Simulation summary

When the (001) surface of NiGe [Pnma] (MnP-type structure, axes b < a < c, 17.4 Å slab, cut between atomic planes 1.00 Å apart, with Ge outermost on both sides, reconstructed in a cell of 5.31 × 6.91 Å, for the Ni atom 0.81 Å below the outermost atom) is calculated with DFT (r2SCAN), the Bader charge is -0.18 e and the nearest Ni–Ge separation is 2.289 Å. When cubic SrO (111) [Fm-3m] (one face of a slab cut with steps, 17.9 Å thick, lateral cell 7.30 by 7.30 Å, included angle 60°, Sr lying 1.21 Å under that face's outermost atom) is calculated with DFT (r2SCAN) (remark: may depend on the slab's thickness), the Bader charge is 1.49 e and the nearest Sr–O separation is 2.296 Å.